KGdO2 (P6_3/mmc) | HSE | calculated direct gap Eg^dir 5.41 eV
CuMg2F6 (P4_2/mnm) | HSE | calculated direct gap Eg^dir 4.51 eV
TiTaV2O6 (P1) | HSE | calculated direct gap Eg^dir 2.23 eV | calculated electronic band gap Eg with SOC included 2.02 eV
C22H20B2F8N4 (P-1) | r²SCAN+rVV10 | calculated direct gap Eg^dir 2.89 eV
Na3CdIn3Cl8 (R-3m) | HSE | calculated direct gap Eg^dir 3.54 eV | calculated electronic band gap Eg with SOC included 3.08 eV
RuAsSe (P21) | HSE | calculated direct gap Eg^dir 1.91 eV | calculated electronic band gap Eg with SOC included 1.65 eV
Li2SrBe4O6 (P4/ncc) | HSE | calculated direct gap Eg^dir 7.28 eV | calculated electronic band gap Eg with SOC included 7.25 eV
CaGdAl3O7 (P2_1) | HSE | calculated direct gap Eg^dir 6.07 eV
La2MgWO6 (P-1) | HSE | calculated direct gap Eg^dir 1.75 eV
KIn2AlCl6 (P-3m1) | HSE | calculated direct gap Eg^dir 4.52 eV | calculated electronic band gap Eg with SOC included 4.49 eV
Li2Mo4O13 (P-1) | HSE | calculated direct gap Eg^dir 3.59 eV | calculated electronic band gap Eg with SOC included 3.57 eV
Fe3V2Sb(PO4)6 (R3) | HSE | calculated direct gap Eg^dir 1.73 eV | calculated electronic band gap Eg with SOC included 1.69 eV
K2B12F12·2H2O (P2_1/c) | HSE | calculated direct gap Eg^dir 4.02 eV | calculated electronic band gap Eg with SOC included 4.00 eV
SrV2O6 (C222) | HSE | calculated direct gap Eg^dir 4.45 eV | calculated electronic band gap Eg with SOC included 4.37 eV
NaAgCO3 (C2/c) | HSE | calculated direct gap Eg^dir 3.52 eV | calculated electronic band gap Eg with SOC included 3.51 eV
C16H24Mn2N2O10 (P-1) | HSE | calculated direct gap Eg^dir 4.51 eV
AgPuH2Cl8 (P-1) | HSE | calculated direct gap Eg^dir 1.41 eV
Tl2BeGeS4 (I-4) | r²SCAN | calculated direct gap Eg^dir 2.38 eV | calculated electronic band gap Eg with SOC included 1.94 eV
Na2HPO4 (P2_1) | HSE | calculated direct gap Eg^dir 6.82 eV | calculated electronic band gap Eg with SOC included 6.76 eV
Ba3P2 (Ia-3) | HSE | calculated direct gap Eg^dir 1.64 eV | calculated electronic band gap Eg with SOC included 1.60 eV
RbCoCr2O8 (P-1) | HSE | calculated direct gap Eg^dir 3.15 eV | calculated electronic band gap Eg with SOC included 3.04 eV
Sr2Ti6O13 (C2/m) | HSE | calculated direct gap Eg^dir 1.46 eV
Bi(HSeO3)(SeO3) (Cmc2_1) | r²SCAN+rVV10 | calculated direct gap Eg^dir 4.26 eV | calculated electronic band gap Eg with SOC included 3.59 eV
CaMgF4 (Cmc21) | HSE | calculated direct gap Eg^dir 9.10 eV | calculated electronic band gap Eg with SOC included 9.07 eV